Within CCSD(T)-corrected RPA+rSE//r²SCAN+rVV10, HfCl4 on α-cristobalite SiO2(101) with 4.9 single silanols per nm² (coverage 0.61 per nm², intact) (remark: not checked against measurements) is found to have a binding energy to the surface (negative if bound) of -1.09 eV.